First-principles data

r2SCAN on HSE06 geometries run on wurtzite ZnO [P63mc], Re on Zn's site, charge +3, spin 1, about C3v symmetry, nucleus: Zn with 4 O at 1.90 to 2.23 Å, 3.11 Å from the atom with the most spin, mean of 3 alike (remark: the isotropic part lacks core polarization) finished: isotropic part of the zinc-67 hyperfine coupling = 12.6 MHz, b(⁶⁷Zn) (hyperfine convention A∥ = a + 2b) = 0.33 MHz